DFT results

Q: What does PBEsol+DMFT give for trigonal TiMn₂O₆ (space group P3̄1m, No. 162) (remark: not the ground state)?
A: The largest lasting moment of a d shell in the paramagnet is 2.895 μB and the largest instantaneous moment of a d shell is 3.104 μB.

Task: estimate the PBEsol+DMFT result for the (001) surface of ScFe4P2 (space group P42/mnm) (8.8 Å film).
Answer: largest lasting moment of a d shell in the paramagnet 1.785 μB and largest instantaneous moment of a d shell 2.313 μB

Q: What does PBEsol+DMFT give for orthorhombic RuCoCu₂Al₅ (space group Imm2, No. 44)?
A: The largest lasting moment of a d shell in the paramagnet is 0.562 μB, the largest instantaneous moment of a d shell is 1.587 μB and the mass enhancement of the quasiparticles is 1.433.

Q: What does PBEsol+DMFT give for tetragonal Ti₂Rh₂CoCuAl₂ (space group P4̄m2, No. 115)?
A: The largest lasting moment of a d shell in the paramagnet is 0.656 μB and the largest instantaneous moment of a d shell is 1.570 μB.

Q: What does PBEsol+DMFT give for MgY2Rh (space group P4/mmm)?
A: The largest lasting moment of a d shell in the paramagnet is 0.036 μB and the largest instantaneous moment of a d shell is 1.200 μB.

Task: estimate the PBEsol+DMFT result for MoVSe4 (space group Pmma).
Answer: largest lasting moment of a d shell in the paramagnet 0.437 μB and largest instantaneous moment of a d shell 1.866 μB

Task: estimate the PBEsol+DMFT result for LiCrSe2 (space group R-3m).
Answer: largest lasting moment of a d shell in the paramagnet 3.225 μB and largest instantaneous moment of a d shell 3.420 μB

Task: estimate the PBEsol+DMFT result for cubic vanadium(III) fluoride (space group Pm3̄m, No. 221).
Answer: largest lasting moment of a d shell in the paramagnet 1.958 μB and largest instantaneous moment of a d shell 2.078 μB

Task: estimate the PBEsol+DMFT result for Fe substituting for Cr (site 2 of 2) in MgCr4S8 (space group R-3m) (1 in 8).
Answer: largest lasting moment of a d shell in the paramagnet 2.925 μB and largest instantaneous moment of a d shell 3.191 μB

Task: estimate the PBEsol+DMFT result for the (010) facet of orthorhombic ScRhGe (space group Pnma, No. 62) (8.2 Å thick film).
Answer: largest lasting moment of a d shell in the paramagnet 0.037 μB, largest instantaneous moment of a d shell 1.196 μB and mass enhancement of the quasiparticles 1.029

Q: What does PBEsol+DMFT give for the (0001) facet of trigonal Ru₂Co (space group P3̄m1, No. 164) (18.9 Å thick film)?
A: The largest lasting moment of a d shell in the paramagnet is 0.511 μB, the largest instantaneous moment of a d shell is 1.609 μB and the mass enhancement of the quasiparticles is 1.514.

Task: estimate the PBEsol+DMFT result for tetragonal FeAu₄ (space group I4/mmm, No. 139).
Answer: largest lasting moment of a d shell in the paramagnet 2.739 μB and largest instantaneous moment of a d shell 2.866 μB

Task: estimate the PBEsol+DMFT result for Mo substituting for Ga in delafossite CuGaO2 (space group R-3m) (25% Mo).
Answer: largest lasting moment of a d shell in the paramagnet 2.760 μB and largest instantaneous moment of a d shell 2.928 μB

Task: estimate the PBEsol+DMFT result for orthorhombic Ti₅Te (space group Cmmm, No. 65).
Answer: largest lasting moment of a d shell in the paramagnet 0.616 μB, largest instantaneous moment of a d shell 1.766 μB and mass enhancement of the quasiparticles 1.366

Task: estimate the PBEsol+DMFT result for a Co_Cu center in spinel GeCu₂O₄ (space group I4₁/amd, No. 141) (sublattice concentration 1/8) (remark: not the ground state).
Answer: largest lasting moment of a d shell in the paramagnet 2.869 μB and largest instantaneous moment of a d shell 2.893 μB

Q: What does PBEsol+DMFT give for a Ti_Co[0] center in cubic Ti₂CrCo (space group Fm3̄m, No. 225) (supercell of 32 atoms)?
A: The largest lasting moment of a d shell in the paramagnet is 0.520 μB and the largest instantaneous moment of a d shell is 2.002 μB.

Task: estimate the PBEsol+DMFT result for triclinic manganese tungstate (space group P1̄, No. 2).
Answer: largest lasting moment of a d shell in the paramagnet 4.701 μB and largest instantaneous moment of a d shell 4.734 μB

Task: estimate the PBEsol+DMFT result for the (110) facet of orthorhombic CoPt₃ (space group Pmmm, No. 47) (6.6 Å thick film).
Answer: largest lasting moment of a d shell in the paramagnet 1.777 μB and largest instantaneous moment of a d shell 1.998 μB

Q: What does PBEsol+DMFT give for a neutral Mn vacancy in Mg3MnN3 (space group Cmcm) (28-atom cell)?
A: The largest lasting moment of a d shell in the paramagnet is 1.634 μB and the largest instantaneous moment of a d shell is 2.244 μB.

Q: What does PBEsol+DMFT give for a Pd_Mg center in wurtzite-derived Mg₂PN₃ (sublattice concentration 1/12)?
A: The largest lasting moment of a d shell in the paramagnet is 0.017 μB and the largest instantaneous moment of a d shell is 0.830 μB.

Q: What does PBEsol+DMFT give for the (100) facet of tetragonal PtPd₄Ni₄ (space group I4/mmm, No. 139) (8.0 Å thick film)?
A: The largest lasting moment of a d shell in the paramagnet is 0.736 μB, the largest instantaneous moment of a d shell is 1.063 μB and the mass enhancement of the quasiparticles is 2.322.

Task: estimate the PBEsol+DMFT result for Pt substituting for Mn in MnCo2Sn (space group Fm-3m) (1 in 8).
Answer: largest lasting moment of a d shell in the paramagnet 3.551 μB and largest instantaneous moment of a d shell 3.703 μB

Q: What does PBEsol+DMFT give for rhombohedral MgSc₂MoO₆ (space group R3, No. 146)?
A: The largest lasting moment of a d shell in the paramagnet is 1.740 μB and the largest instantaneous moment of a d shell is 2.112 μB.

Q: What does PBEsol+DMFT give for the (101̄0) facet of hexagonal Ca₃NiAl₃Si₂ (space group P6̄2m, No. 189) (17.7 Å thick film)?
A: The largest lasting moment of a d shell in the paramagnet is 0.048 μB, the largest instantaneous moment of a d shell is 0.961 μB and the mass enhancement of the quasiparticles is 1.032.